First-principles data

Calculations on C4H7BrClNS2 [Cc] with HSE06 yield a calculated bandgap of 3.53 eV.
Calculations on Ni$_{2}$AuAl [No. 216] with MACE-MPA-0 (machine-learned potential) (remark: without LO-TO splitting) yield a maximum zone-center phonon frequency (no LO-TO splitting) of 257 cm⁻¹.
With PBEsol+D3, we obtain for CsMgZn$_{3}$As$_{3}$ [No. 25] an E$_{form}$ of -0.38 eV per atom.
Calculations on Rh$_{3}$Ni [No. 166] (keeping the Co$_{3}$Ni lattice) with r2SCAN yield a net magnetization of 0.16 μB per atom.
Calculations on PbTeS$_{4}$ [No. 10] with r2SCAN+rVV10 yield a density of states within about 0.2 eV of the Fermi energy of 0.227 states/eV per atom.
Calculations on FeGaI$_{6}$ [No. 8] (at a pressure of 1 GPa) with evGW@r2SCAN yield a calculated bandgap of 4.08 eV.
Calculations on CsNaBi$_{2}$Ti$_{4}$O$_{12}$ [No. 38] with DD-RSH-CAM yield a calculated E$_{g}$ (direct) of 5.321 eV.
Calculations on ZrNi$_{2}$Si$_{2}$ [No. 139] (under biaxial strain of +2% in the (001) plane, other dimensions fixed) with vdW-DF yield a density of states within about 0.2 eV of the Fermi energy of 0.568 states/eV per atom.
Calculations on UCo$_{3}$ [No. 166] (under biaxial strain of +4.5% in the (0001) plane, other dimensions fixed) with PBEsol (remark: doubtful) yield a net magnetization of 0.12 μB per atom.
With PBEsol, we obtain for BaPdSn$_{2}$ [No. 63] a bulk modulus K of 61 GPa.
With r2SCAN+SOC, we obtain for Pt$_{6}$CuSb [No. 123] (P4/mmm ordering, 33% unlike pairs) a volume per atom of 15.5 Å³ per atom.
With PBEsol+DMFT, we obtain for HfZrTi$_{2}$Cr$_{2}$Ru$_{2}$ [No. 115] a calculated bandgap of 0.00 eV.
With r2SCAN, we obtain for Ga$_{2}$B$_{3}$N$_{5}$ [No. 8] (ε$_{biax}$ = +1.5% in the (010) plane) a strain-induced change in total energy of 7.380 meV per atom and an avg. in-plane stress (+ = tension) of 10.22 GPa.
Calculations on Lu3ZrAs4 [Cmmm] (on the lattice of Y3ZrAs4) with PBEsol yield a density of states within about 0.2 eV of the Fermi energy of 0.253 states/eV per atom, a polycrystalline shear modulus in the Voigt-Reuss-Hill approximation of 57.78 GPa, a VRH Young's modulus of 138.7 GPa, a polycrystalline Poisson's ratio ν (Hill average) of 0.201, a longitudinal sound velocity v$_{l}$ (polycrystalline) of 4.274 km s⁻¹ and a shear sound speed (polycrystalline) of 2.616 km s⁻¹.
With MACE-MPA-0+D3(BJ) (machine-learned potential), we obtain for HgMg$_{4}$Se$_{2}$Te$_{3}$ [No. 160] (uniaxial strain ε = +0.8% along [11$\bar{2}$0]) a volume per atom of 30.8 Å³ per atom.
Calculations on rock-salt GaN [No. 225] (under biaxial strain of +1.5% in the (110) plane, other dimensions fixed) with HSE06 yield a calculated E$_{g}$ (direct) of 3.728 eV, a strain-induced change in total energy of 7.967 meV per atom and an avg. in-plane stress (+ = tension) of 8.868 GPa. Experimentally, unstrained GaN (wurtzite, P63mc) has a band gap of 3.4 eV (at Γ).